Simulation summary

Formula; Space group; System; Functional; Remark; Result
8-formula-unit perovskite CaTiO3 cell containing 1 Bi and 1 Na in place of Ca atoms; -; unstressed, most stable arrangement identified, Pm space group; DFT-PBEsol; not checked against measurements; "lowest optical phonon frequency ω(Γ) for the 40-atom cell with no LO-TO correction 61 cm-1; ω_max(Γ) (optical modes, 40-atom cell, no LO-TO splitting) 798 cm-1"
antimony telluride (Sb2Te3); #166; tetradymite structure, uniaxial tension along [2-1-10], other stresses relaxed; r2SCAN+rVV10; -; tensile modulus at low strain 57 GPa
bare Ru(0001) surface; -; "gain peak (mostly the C-H stretch of CH3 bonded to C; the higher in wavenumber of 2 such) in the infrared difference spectrum (after less before, reacting groups only, field normal to the surface, 20 cm-1 line width) of the step Cu(acac)2 → Cu(acac)* + acac*, 1.0 nm² surface cell"; r2SCAN+rVV10; "such values missed their lab check in r2SCAN+rVV10; the product may have lower forms"; harmonic wavenumber 2990 cm-1
amorphous Ga-Zn-O with Ga:Zn = 1:5; -; "O atom (bonded to 4 Zn; 3.89 Å from the defect) at an O vacancy holding two H (charge 0; as two H on metals; the missing O was bonded to 4 Zn; nearest metals Zn at 1.6 Å, Zn at 2.1 Å, Zn at 2.1 Å, Zn at 2.7 Å and Zn at 3.5 Å)"; DFT-r2SCAN; "not checked against measurements; a learned potential made the glass; includes a lasting rearrangement of the glass; with the core hole its sign may differ"; "initial-state chemical shift of the O 1s binding energy from its mean in the defect-free film 0.11 eV; initial-state ΔBE(O 1s) vs. the same atom without the defect -0.01 eV"
Hf0.5Zr0.5O2 in the antipolar Pbca phase with Mg substituting on 3.12% of cation sites and O-site vacancies on 1.56% (compensating) plus 1.56% (uncompensated) of O sites; -; zero external stress, random alloy modelled by one Zr16Hf15MgO62 SQS; r2SCAN+rVV10; -; "mean q_B(Mg) 1.77 e; mean q_B(Hf) 2.71 e; mean q_B(Zr) 2.62 e; mean q_B(O) -1.36 e"
alpha-alumina; -; complex of substitutional Hf on the Al site and a vacancy on the Al sublattice, charge 0, spin 1, about C1 symmetry, nucleus: O with 3 Al at 1.88 to 1.95 Å, with the most spin; DFT-HSE06; -; "oxygen-17 hyperfine interaction tensor eigenvalue closest to zero 36.5 MHz; ¹⁷O HFC principal value A_ii (second largest in magnitude) 36.6 MHz; ¹⁷O A-tensor eigenvalue of largest magnitude -148 MHz; core contribution to the ¹⁷O Fermi contact term 51.7 MHz"
alpha-SnO; P4/nmm; Y on Sn's site next to Y on Sn's site, charge +2; DFT-r2SCAN; such values missed their lab check, which had only other elements; "initial-state Sn 3d core-level binding energy shift relative to the pristine crystal for an atom 1.7 Å from the defect center 0.27 eV; initial-state Sn 3d core-level binding energy shift relative to the pristine crystal for an atom 3.5 Å from the defect center 0.49 eV; initial-state Sn 3d core-level binding energy shift relative to the pristine crystal for an atom 3.9 Å from the defect center 0.43 eV; initial-state Sn 3d core-level binding energy shift relative to the pristine crystal for an atom 4.7 Å from the defect center 0.44 eV; initial-state Sn 3d core-level binding energy shift relative to the pristine crystal for an atom 5.5 Å from the defect center 0.40 eV"
4H-silicon carbide; -; substitutional Be on the Si site, 4H polytype, charge 0, spin 1, on the hexagonal site of Si, about Cs symmetry, nucleus: C with 4 Si at 1.88 to 1.90 Å, 3.01 Å from the atom with the most spin, mean of 2 alike; DFT-HSE06; -; "isotropic HFCC for ¹³C 4.72 MHz; ¹³C anisotropic hyperfine parameter b (A∥ = a + 2b) 2.61 MHz; spin-up minus spin-down electron count in the atom's Voronoi cell 0.048 electrons; s-orbital spin population in the atom's PAW sphere 0.002 electrons; N_p↑ − N_p↓ in the atom's PAW sphere 0.029 electrons"
loss of one O atom from adsorbed HCOOH to the Mo(321) surface, leaving CHOH* and O*, at an iodine precoverage of 5.4 atoms per nm²; -; supercell area of 1.11 nm²; harmonic transition-state theory on r2SCAN+rVV10//rev-vdW-DF2; "the same calculation in rev-vdW-DF2 missed its lab check on clean surfaces' barriers; the layer rearranges into a higher form than its reference, and a lower one may exist; any barrier to entering the layer is left out"; log10 of the reactive uptake coefficient at 300 °C, excluding site blocking by the layer -0.4
HfZrO4; Pc; F on O's site next to La on Zr's site, polar orthorhombic phase, Hf and Zr in alternate (001) planes, charge -1, spin 1/2, on the O site with 1 Hf and 2 Zr at a mean 2.11 Å, about C1 symmetry; DD-PBE0 on HSE06 geometries; this charge is never the stable one; "total spin population on the F atoms 0.02 electrons; total spin population on the Hf atoms 0.10 electrons; total spin population on the La atoms 0.00 electrons; total spin population on the O atoms 0.28 electrons; total spin population on the Zr atoms 0.59 electrons"
single palladium atom on the (100) face of gold; -; -; r2SCAN+rVV10; -; "shortest distance to an Au atom at the transition state of the lowest-barrier hop 2.55 Å; adatom height at the transition state of the easiest hop, relative to the clean surface's outermost atom 1.88 Å; q_Bader(TS), lowest-barrier hop 0.07 e; absolute Hirshfeld spin moment of the adatom at the saddle point of the easiest hop 0.00 Bohr magnetons"
pristine Ir(111); -; ordered monolayer of the carboxylic acid C13H23F3O2 (R-COOH → RCOO* + ½ H2, R = 12,12,12-trifluorododecyl), Γ = 3.93 molecules nm⁻², 1/cell; BEEF-vdW on rev-vdW-DF2 geometries; "this kind of calculation missed its lab check; such changes were mostly too negative"; work function change upon coating -0.63 eV
amorphous form of Ga2O3; -; "O atom (neighbours Ga at 1.87 Å (which has 4 O), Ga at 1.91 Å (3 O), Ga at 1.95 Å (5 O); 3.55 Å from the defect) at an O vacancy (charge 0; the missing O was bonded to 4 Ga; nearest metals Ga at 2.0 Å, Ga at 2.1 Å, Ga at 2.3 Å, Ga at 2.3 Å and Ga at 3.1 Å), 1 eV line broadening, absolute energy scale set by the measured peak of ZnO"; r2SCAN with half a core hole; "such values missed their lab check; a learned potential made the glass"; "photon energy at which the O K-edge absorption cross section first reaches 0.25 Mb 531.93 eV; E_centroid (O K-edge XAS, 528–548 eV) 539.14 eV; location of the 1st of 2 maxima in the O K-edge absorption cross-section 535.7 eV; energy of the 2nd of 2 peaks in the O K-edge XANES 539.7 eV"
zirconium diboride (ZrB2); #191; Ga diffusion via vacancies, at a Zr lattice site with a paired Zr vacancy, rich limits bounded by the pure elements or by spontaneously forming vacancies, no competing compounds included; optB86b-vdW on r2SCAN geometries; "the same calculation in r2SCAN missed its lab check; may not be converged with the cell's size; diffusion in real samples may be far faster"; "Zr-rich activation energy for diffusion via equilibrium vacancies 9.68 eV; B-rich activation energy for diffusion via equilibrium vacancies 6.53 eV"
reaction Ta((CH3)3CN)(N(CH3)2)N* + H* → Ta((CH3)3CN)N* + HN(CH3)2* on N-terminated ε-TaN(10-11); -; -; rev-vdW-DF2; "this method missed its lab check; the saddle is only one stage's, and another may be higher; DFT didn't follow the whole path"; energy barrier measured from the isolated adsorbed reactants 2.37 eV
the reaction CoH(tmeda)Cl* → Co(tmeda)Cl* + H* on Co(0001); -; tmeda: tetramethylethylenediamine; r2SCAN+rVV10//rev-vdW-DF2; "this method puts whole depositions too far uphill; a pose with a barely broken bond is lower"; reaction energy E_rxn, non-interacting separate adsorbates 0.11 eV
surface reaction Mo(NH3)(PF3)4(ads) → Mo(NH3)(PF3)3(ads) + PF3(ads) on Mo/N-terminated β-Mo2N(001); -; -; rev-vdW-DF2; "this method missed its lab check; only an estimate, as no saddle converged"; E_a from the adsorbed reactant 0.28 eV
γ-InSe (R3m) with P on 6.25% of the Se sites (1.1×10²¹ cm⁻³); -; bulk layered crystal, periodic array of neutral dopants, site beside 3 In (in its layer's lower half, along z), at the undoped r2SCAN+rVV10 lattice, site symmetry 3m, no spin-orbit coupling; r2SCAN on r2SCAN+rVV10 geometries; "the same calculation in HSE06 missed its lab check; another form is close in energy, and other methods may prefer it"; blue shift of the absorption edge 0.646 eV
monoclinic hafnium oxide; #14; complex of substitutional Ba on the Hf site and substitutional Ti on the Hf site, charge -3, spin 1/2, about C1 symmetry, nucleus: Ba with 8 O at 2.39 to 3.37 Å, part of the defect, 3.64 Å from the atom with the most spin; DFT-HSE06; the isotropic part lacks core polarization; "principal ¹³⁷Ba hyperfine value (smallest in size) -1.27 MHz; principal ¹³⁷Ba hyperfine value (middle in size) -1.70 MHz; principal ¹³⁷Ba hyperfine value (largest in size) -2.64 MHz"
clean TiN(100) surface with an adsorbed Mg_4 cluster; -; lowest-lying isomer found, unreacted with the support; RPBE; "the same calculation in r2SCAN+rVV10 missed its lab check; a larger cell may hold a lower, longer shape"; "cluster binding energy per atom vs. separated adatoms on the surface (positive = bound) 0.54 eV; adatom detachment energy (one atom, final state an isolated adatom) 1.00 eV; per-atom energy with the bulk metal as zero 0.55 eV; cluster binding energy per atom with respect to atoms in vacuum (> 0 if bound) 0.78 eV; fragmentation energy, N → 2 + 2 atoms, both fragments adsorbed 1.19 eV"
an extra F atom in amorphous Ti42C17N41; -; in one cell, at the highest saddle of the easiest endless path, with nearby atoms Ti 1.99, Ti 2.03, Ti 2.50 Å away, without zero-point energy; PBEsol on rescaled r2SCAN geometries; "not checked against measurements; a cell of the glass isn't fully settled; the settled glass's own saddles weren't calculated, which makes the barrier unsure; for H in metallic glasses such barriers are mostly above the measured ones; a learned potential made the glass"; activation energy for permeation per atom relative to F2 gas -1.22 eV
amorphous In-Ga-Zn oxide (In:Ga:Zn = 1:1:4); -; "O atom (bonded to 1 In and 3 Zn; 3.69 Å from the defect) at interstitial H (charge -1; as a hydroxyl; nearest metals Zn at 2.3 Å, Zn at 2.7 Å, Zn at 2.7 Å, Ga at 2.8 Å and In at 2.8 Å)"; DFT-r2SCAN; "such values missed their lab check; a learned potential made the glass; metals trap two of the electrons, and in HSE06 such forms are almost never as stable as charge +1; includes a lasting rearrangement of the glass"; "¹⁷O QCC (C_Q) -2.12 MHz; η (EFG) 0.55"
Si(100)-(2×1), with one Cl on each dimer atom; -; etch step (*Si)2(*SiCl)SiCl + CF3(g) → (*Si)2SiCl(CF3) + *SiCl• (CF3• breaking the Si-Si dimer bond), 1.18 nm² cell; HSE06-D3(BJ)//r2SCAN+rVV10; its k-points omit Γ, so the gap may be too wide; "calculated band gap of the thin slab before the reaction step, including surface states 1.95 eV; highest occupied orbital energy of the initial slab on the absolute vacuum scale -6.55 eV; E_LUMO (slab, before reaction, vs. vacuum) -4.60 eV; calculated band gap of the thin slab at the transition state, including surface states 1.37 eV; calculated E_g of the thin slab with adsorbed products, surface states included 1.45 eV"
the aqueous cleavage of the In-N bond of In(OH)2(H2O)-NHIn(OH)2(H2O) (a cluster model of InN) by HF with H3O⁺; -; 3 further explicit waters, etchant at 1 mol/L, its parts already together, a path on which the metal first binds the new group; r2SCAN-D4/SMD//B3LYP-D4; "this method missed its lab check; the change with temperature is unreliable; the metal has fewer neighbors than in many solids, so may react far more easily than its film; the metal may hold too few waters; ωB97M-V's barriers on metals are below measured ones; forms with a further bridge, which can be much lower, were left out"; log10 k (Eyring, per bond, k in s⁻¹, 80 °C, 1 M preassociated etchant) 1.7